Crystal & Space group & Case & Method & Energy relative to the unstrained cell [meV/atom] & Mean in-plane stress, positive in tension [GPa] \\
\hline
Nb$_2$LiNaO$_6$ & R3 & (0001) plane strained biaxially by +1.5% & PBE & 2.580 & 2.611 \\